compound, space group, case, method, average DOS within approximately ±0.4 eV of the Fermi level [states/eV per atom]
MgY2, P4/mmm, "La substituting for Y (13-fold site), 1 in 16", r²SCAN, 1.187
ruthenium platinum oxide (RuPtO4), "P21/c, #14", -, LDA, 0.497